Computed values

HSE06 on r2SCAN geometries gives an In atom (bonded to 5 O; 2.74 Å from the defect) at interstitial H (charge -1; as a hydroxyl; nearest metals Zn at 2.3 Å, In at 2.5 Å, In at 2.7 Å, In at 2.8 Å and In at 2.9 Å) in amorphous In-Zn oxide (In:Zn = 2:1) (remark: such values missed their lab check, which had only other elements; a learned potential made the glass; it may ionize in a larger cell; metals trap two of the electrons, and in HSE06 such forms are almost never as stable as charge +1) a ¹¹⁵In nuclear quadrupole coupling constant (C_Q) of -212 MHz.